DFT results

- Ti4C2SbS [P-6m2]: r2SCAN average volume of titanium atoms by Bader partitioning 9.2 Å^3, average volume of carbon atoms by Bader partitioning 13.9 Å^3, average volume of antimony atoms by Bader partitioning 25.9 Å^3, average volume of sulfur atoms by Bader partitioning 19.2 Å^3
- Sr2LaAl2O7 [I4/mmm]: r2SCAN magnitude of the La quadrupole coupling constant 4.56 MHz, highest La NQR frequency 0.978 MHz, electric field gradient V$_{zz}$ at Al -0.23 ×10²¹ V/m², (V$_{xx}$ − V$_{yy}$)/V$_{zz}$ at the Al site 0.00, magnitude of the Al quadrupole coupling constant 0.829 MHz, highest Al NQR frequency 0.249 MHz
- monoclinic ZrTe$_2$S$_6$ [No. 12]: r2SCAN+rVV10 electron band mass 0.53 m₀
- tetragonal Pt$_4$CuZn$_3$ [No. 139]: r2SCAN NN Pt–Cu separation 2.65 Å, NN Pt–Zn separation 2.65 Å
- triclinic C$_{11}$H$_{16}$O$_5$ [No. 2]: r2SCAN+rVV10 average volume of carbon atoms by Bader partitioning 7.3 Å^3, average volume of hydrogen atoms by Bader partitioning 6.4 Å^3, average volume of oxygen atoms by Bader partitioning 14.7 Å^3
- orthorhombic VMoB$_2$ [No. 38]: r2SCAN elastic stiffness constant C$_{11}$ 614 GPa, elastic stiffness constant C$_{12}$ 168 GPa, elastic stiffness constant C$_{13}$ 155 GPa, elastic stiffness constant C$_{22}$ 542 GPa, elastic stiffness constant C$_{23}$ 183 GPa, elastic stiffness constant C$_{33}$ 602 GPa
- rhombohedral dibismuth triselenide [No. 166]: HSE06 calculated direct band gap 0.82 eV, calculated band gap with SOC 0.09 eV, calculated minimum direct band gap with spin-orbit coupling 0.09 eV [experimental value: band gap = 0.3 eV (rhombohedral, single crystal), band gap = 0.28 eV (tetradymite type)]
- monoclinic HoBr$_2$Cl [No. 12]: HSE06 (remark: 4f levels left out) calculated direct band gap 5.12 eV
- CsGdMnO3 [Cmcm]: r2SCAN+U electron band mass 0.53 m₀
- MgPt2Zn [Cmmm]: r2SCAN average volume of magnesium atoms by Bader partitioning 4.9 Å^3, average volume of platinum atoms by Bader partitioning 21.6 Å^3, average volume of zinc atoms by Bader partitioning 10.8 Å^3
- GaSnO2Cl [P21/m], 119Sn Mössbauer spectrum: r2SCAN+rVV10 Sn Mössbauer isomer shift with respect to CaSnO$_3$ or SnO$_2$ 3.25 mm/s, ΔE$_Q$(Sn) 1.56 mm/s, electric field gradient V$_{zz}$ at Sn -18.6 ×10²¹ V/m², (V$_{xx}$ − V$_{yy}$)/V$_{zz}$ at the Sn site 0.30
- monoclinic Rb$_2$NaTl$_3$Cl$_6$ [No. 12]: r2SCAN+rVV10 formation energy per atom -1.7 eV per atom
- tetragonal Y$_5$SiTe$_4$ [No. 87]: r2SCAN+rVV10 shear modulus 36.2 GPa, modulus of elasticity in tension 91.8 GPa, transverse contraction ratio 0.27, volumetric mass density 5.78 g/cm³, modulus of hydrostatic compression 65.7 GPa, elastic anisotropy (universal index) 1.3
- Ti8Al4CN3 [P-3m1]: r2SCAN formation energy per atom -1.2 eV per atom
- rhombohedral La$_6$RuIr$_2$Au [No. 146]: r2SCAN n(La 5d) per atom summed over filled states 2.0, centre of gravity of the occupied La 5d states with respect to the Fermi energy -2.13 eV, n(La 4f) per atom summed over filled states 0.2, centre of gravity of the occupied La 4f states with respect to the Fermi energy -2.05 eV, n(Ru 4d) per atom summed over filled states 7.4, centre of gravity of the occupied Ru 4d states with respect to the Fermi energy -1.99 eV
- cubic W$_2$Fe$_{21}$P$_6$ [No. 225]: r2SCAN net spin moment 1.3 Bohr magnetons per atom